{"formula": "w-Ga₀.₇₅Sc₀.₂₅N:Y with Y at 2.08% of cation sites", "case": "stress-free, one quasi-random Ga35Sc12YN48 cell", "xc": "r2SCAN+rVV10", "effective coordination number of Ga": 4.0, "mean bond length of Ga [Å]": 1.957, "effective coordination number of Sc": 4.0, "mean bond length of Sc [Å]": 2.077, "effective coordination number of Y": 4.0, "mean bond length of Y [Å]": 2.197}
{"formula": "Rh", "case": "vanadium–vacancy pair moving on the Rh sublattice, path: the lowest for long-range travel", "xc": "PBEsol", "remark": "a rival form or path lies close; this method missed its lab check", "lowest principal value of the saddle's elastic dipole less the ground state's orientation average (positive if it expands the crystal) [eV]": 1.1, "middle principal value of the saddle's elastic dipole less the ground state's orientation average (positive if it expands the crystal) [eV]": 1.1, "highest principal value of the saddle's elastic dipole less the ground state's orientation average (positive if it expands the crystal) [eV]": 12.0}
{"formula": "bare, unpassivated (1̄11) surface of the monoclinic polymorph of HfO₂", "case": "N atom (bonded to 2 H and C, and to Hf of the surface; donating an H bond to O) of intact adsorbed aniline, coverage 0.76 per nm²", "xc": "r2SCAN ΔSCF on r2SCAN+rVV10 geometries", "remark": "its lab check passed, but had no case like this", "core-level N 1s binding energy (from the vacuum level of the adsorbate-free surface, calibrated to one measured line) [eV]": 405.42}
{"formula": "MnBr(CO)₄ → MnBr(CO)₃ + CO (gas phase)", "xc": "PBE0-D3(BJ)//ωB97X-D3(BJ)", "remark": "not checked against measurements", "bond dissociation energy at 0 K [eV]": 1.15}
{"formula": "aqueous half-reaction [RuO2F2(OH)]⁻ + H2O + 2 H⁺ + 2 e⁻ ⇌ [RuF2(OH)3(H2O)]⁻", "xc": "ωB97M-V/SMD//B3LYP-D4 with no outer waters", "remark": "this method missed its lab check; the method's mean absolute error on like measurements is 0.49 V", "standard reduction potential vs SHE [V]": 1.26}
{"formula": "cubic Si", "sg": "Fd3̄m, #227", "case": "Au interstitial at the (111) intrinsic stacking fault, charge +1", "xc": "HSE06 on r2SCAN geometries (VASP)", "remark": "not checked against measurements", "segregation energy (on the lowest site in the fault, negative if bound) [eV]": -0.256}
{"formula": "reaction Ru(acac)2(CO)2* → Ru(CH3C(O)CHC(CH2)O)(acac)(CO)2* + H* on Ru(0001) precovered with 5.0 H per nm²", "case": "1.59 nm² cell, acac: acetylacetonate", "xc": "rev-vdW-DF2", "remark": "this method missed its lab check on clean surfaces' barriers; the search may have missed a lower arrangement of the layer", "activation barrier from the adsorbed reactant [eV]": 0.02, "energy of the transition state less that on the clean surface, both relative to the gas [eV]": 0.17}
{"formula": "clean W(110)", "case": "C atom (in C2H5Al; bonded to 2 H, C and Al) of reacted AlEt3 (split into C2H5Al (on W) and 2 × C2H5 (on W)), coverage 0.88 per nm²", "xc": "r2SCAN on r2SCAN+rVV10 geometries", "remark": "other products may be lower; a charge-transfer final state, so the main line may lie higher", "Bader charge of C (with the core hole, counting its charge) [e]": -1.32, "adsorbate's gain of Bader electrons with the core hole (which overstates the charge transfer)": 0.95}
{"formula": "AlCl3 adsorbed on Co(0001), with a full layer of H in fcc hollows", "case": "coverage 1.19 per nm², intact", "xc": "vdW-DF2", "remark": "not checked against measurements", "adsorption energy (against half a free Al2Cl6 molecule) [eV]": 0.06}
{"formula": "polar Pca2₁ phase of ZrO₂ with 3.12 cat.% Sr and 3.12 cat.% W", "case": "stress-free, one quasi-random Zr30SrWO64 cell", "xc": "HSE06", "remark": "not checked against measurements", "computed band gap (counting any defect levels) [eV]": 4.12}
{"formula": "fluorine interstitial in low-density a-InGaZnO₄ with a density of 5.24 g cm⁻³", "case": "at a site where it rests at charge -1 as a fluoride ion, with F bonded to Zn at 2.04 Å, In at 2.20 Å, Fermi level at the conduction band minimum, against ½F2", "xc": "HISS", "remark": "a learned potential made the glass; not checked against measurements; one site in one model", "formation energy (charge -1) [eV]": -3.74}
{"formula": "C at the Σ17 (530)[001] symmetric tilt grain boundary in bcc Mo", "case": "substituting for Mo 0.5 Å from the boundary plane, one solute atom per 0.87 nm²", "xc": "r2SCAN", "remark": "this method missed its lab check; the solute relaxes over 1 Å off that site", "segregation energy from an interstitial site in bulk Mo (negative if bound) [eV]": -0.76}
{"formula": "the gas-phase dissociation SnMe3(NCO)⁻ → SnMe3 + NCO⁻", "xc": "ωB97M-V//ωB97X-D3(BJ)", "remark": "not checked against measurements", "dissociation energy at 0 K [eV]": 0.85}
{"formula": "gas-phase dissociation Mg(allyl)2 → Mg(allyl) + allyl", "xc": "B2GP-PLYP-D3(BJ)//ωB97X-D3(BJ)", "remark": "not checked against measurements", "bond dissociation energy at 0 K [eV]": 2.19}
{"formula": "IrO(acac)* dissociation to Ir(acac)* + O* on the (211) surface of iridium", "case": "acac: acetylacetonate", "xc": "r2SCAN+rVV10//rev-vdW-DF2", "remark": "the same calculation in rev-vdW-DF2 missed its lab check; the barrier may be too low, as DFT didn't follow the whole path", "activation barrier from the adsorbed reactant [eV]": 0.64}
{"formula": "monoclinic hafnium zirconium oxide HfZrO₄", "sg": "Pc, #7", "case": "H interstitial (Hᵢ), polar orthorhombic phase, Hf and Zr in alternate (001) planes, charge +1, atom: Zr with 7 O at 2.02 to 2.32 Å, 4.3 Å from the defect", "xc": "r2SCAN", "Bader charge of Zr (ground state) [e]": 2.67, "change in the Bader charge of Zr (from the perfect crystal) [e]": 0.00}
{"formula": "β-Si₃N₄", "case": "Si-site Er (Er_Si), charge -1, no free-carrier scattering, 1e20 defects/cm³, 300 K, relaxation-time approximation", "xc": "r2SCAN + T-matrix and Boltzmann transport", "remark": "this method missed its lab check on dopants that give free carriers; the defect's scattering is probably a little low; this method makes the pure crystal's conductivity far too high", "phonon frequency (below which 50% of the heat is carried) [THz]": 5.4, "phonon mean free path (below which 50% of the heat is carried) [nm]": 35}
{"formula": "gas-phase dissociative electron attachment e⁻ + SH(NMe2) → SH⁻ + NMe2", "xc": "PBE0-D3(BJ)//ωB97X-D3(BJ)", "remark": "not checked against measurements", "thermochemical threshold energy at 0 K [eV]": 0.24}
{"formula": "tetragonal (P42/nmc) Hf0.5Zr0.5O2 with Zn on 3.12% of the cation sites and compensating vacancies on 1.56% of the O sites", "case": "clamped to the polar phase's (001) plane at -2% biaxial strain, in its own lowest orientation, one quasi-random Zr16Hf15ZnO63 cell", "xc": "HSE06 on r2SCAN+rVV10 geometries", "remark": "not checked against measurements", "computed band gap (counting any defect levels) [eV]": 5.63}
{"formula": "hexagonal Ti", "sg": "P6₃/mmc, #194", "case": "Cu at a substitutional site (Cu_Ti)", "xc": "RPBE on r2SCAN geometries", "remark": "not checked against measurements", "solution energy (against bulk Cu) [eV]": 0.14}
{"formula": "wz-GaN:Zn,Ti with 16.7% Zn and 16.7% Ti as percentages of all cation sites", "case": "(0001) film at -2% biaxial strain, one quasi-random Ga32Zn8Ti8N48 cell", "xc": "r2SCAN+rVV10", "remark": "not checked against measurements", "electromechanical coupling kt² [%]": 0.8}
{"formula": "tetragonal In", "sg": "I4/mmm, #139", "xc": "PBEsol + Boltzmann transport", "phonon-limited resistivity at 373 K (along a) [μΩ cm]": 8.91, "phonon-limited resistivity at 373 K (along c) [μΩ cm]": 8.99, "phonon-limited resistivity at 373 K (averaged over directions) [μΩ cm]": 8.94}
{"formula": "methylated amorphous SiO2 (a model of SiOCH), with 2.8 Si-CH3 and 1.4 OH per nm², carrying the product of O-H* + Ru(tmm)(CO)3 → O-Ru(CO)3(tmm·H)*", "case": "reaction Ru(CO)3(tmm·H)* + H2 → RuH(CO)3* + tmm·H2, 1.45 nm² cell", "xc": "HSE06-D3(BJ)//r2SCAN+rVV10", "remark": "not checked against measurements; one patch of a glass that a learned potential made; the precursor's own reaction is doubtful; the slab may have a lower form", "activation barrier (from the adsorbed state) [eV]": 1.17, "transition-state energy (relative to the separated reactants) [eV]": 1.08, "reaction energy (from the separated reactants to the adsorbed products) [eV]": -0.79, "reaction energy (from the separated reactants to the separated products) [eV]": 0.58, "reaction energy (from the separated reactants to the separated products, with the surface annealed) [eV]": 0.42, "desorption energy of the gaseous product [eV]": 1.38}
{"formula": "gaseous RuCl3(NH2)", "case": "name: amidotrichlororuthenium", "xc": "PBE0-D3(BJ)//ωB97X-D3(BJ)", "electronic energy of the triplet relative to the singlet [eV]": 0.19}
{"formula": "clean TiN (100) facet", "case": "reaction Ru(EtCp)(dmpd) → Ru(EtCp)* + dmpd* (Ru(EtCp)(dmpd) = (2,4-dimethylpentadienyl)(ethylcyclopentadienyl)ruthenium) at a full inhibitor layer of butylphosphonic acid (bound by BuPO3H2 → PC4H10O3* + ½ H2; 5.6 per nm²), less one molecule per cell,, 1.78 nm² cell, gas at 10 Pa", "xc": "transition-state theory on r2SCAN+rVV10", "remark": "not checked against measurements; a surface atom is drawn up, over an unknown barrier; from a constrained structure, not a true saddle; its electronic state is in doubt; with estimated vibrations", "log10 of the prefactor of the reaction from the adsorbed state in s⁻¹ (250 °C)": 13.6, "log10 of the rate constant of the reaction from the adsorbed state in s⁻¹ (250 °C)": -62.3}
{"formula": "Sr adatom on free-standing graphene with a 21.8° tilt grain boundary of pentagon-heptagon pairs", "xc": "HSE06+rVV10 on r2SCAN+rVV10 geometries", "remark": "not checked against measurements", "barrier to pass through the sheet from where it lands [eV]": 12.40}
{"formula": "hexagonal zirconium chloride ZrCl₃", "sg": "P6₃/mcm, #193", "xc": "rev-vdW-DF2", "remark": "has imaginary modes; open d shells are described poorly without a U", "energy of a C2/m structure above this one [eV/atom]": 0.045}
{"formula": "orthorhombic CaPtGa intermetallic", "sg": "Pnma, #62", "case": "r2SCAN structure, axes b < a < c", "xc": "r2SCAN", "product ρλ of resistivity and mean free path (constant mean free path, along a) [×10⁻¹⁶ Ω m²]": 14.5, "product ρλ of resistivity and mean free path (constant mean free path, along b) [×10⁻¹⁶ Ω m²]": 10.5, "product ρλ of resistivity and mean free path (constant mean free path, along c) [×10⁻¹⁶ Ω m²]": 23.1, "product ρλ of resistivity and mean free path (constant mean free path, from the conductivity's mean over directions) [×10⁻¹⁶ Ω m²]": 14.4}
{"formula": "amorphous Ga-Zn-O with Ga:Zn = 2:1", "case": "Ga atom (bonded to 4 O; 3.87 Å from the defect) at interstitial H (charge -1; as a hydroxyl; nearest metals Ga at 2.5 Å, Ga at 2.5 Å, Zn at 2.9 Å, Ga at 3.0 Å and Ga at 3.2 Å)", "xc": "HSE06 on r2SCAN geometries", "remark": "such values missed their lab check; a learned potential made the glass; metals trap two of the electrons, and in HSE06 such forms are almost never as stable as charge +1; includes a lasting rearrangement of the glass", "quadrupole coupling C_Q of ⁷¹Ga [MHz]": 17.0}
{"formula": "monoclinic ZrO₂", "sg": "P2₁/c, #14", "case": "Zr-site Al (Al_Zr), charge +1, spin 1, about C1 symmetry, nucleus: Al with 6 O at 1.85 to 2.10 Å, part of the defect, 2.1 Å from the atom with the most spin", "xc": "HSE06", "remark": "a lower, rearranged state exists; the isotropic part lacks core polarization", "isotropic ²⁷Al hyperfine coupling a [MHz]": -7.61, "axial ²⁷Al hyperfine coupling b (A∥ = a + 2b) [MHz]": 0.43}
{"formula": "the reaction Hf(N(CH3)2)* → Hf(CH3NCH2)* + H* on Hf/N-terminated HfN(100)", "xc": "rev-vdW-DF2", "remark": "this method puts whole depositions too far uphill; the program warned about an electronic state", "reaction energy (each species adsorbed separately) [eV]": -0.14}
{"formula": "Ta((CH₃)₃CNH)(NH₂)* dissociation to Ta(NH₂)* + (CH₃)₃CNH* on ε-TaN(101̄1) (N-terminated)", "xc": "harmonic transition-state theory on r2SCAN+rVV10//rev-vdW-DF2", "remark": "the same calculation in rev-vdW-DF2 missed its lab check on barriers", "log10 of the forward rate constant in s⁻¹ (200 °C)": 4.1, "log10 of the forward rate constant in s⁻¹ (300 °C)": 5.8, "log10 of the forward rate constant in s⁻¹ (400 °C)": 6.9, "log10 of the backward rate constant in s⁻¹ (300 °C, per site at unit coverages)": 5.6}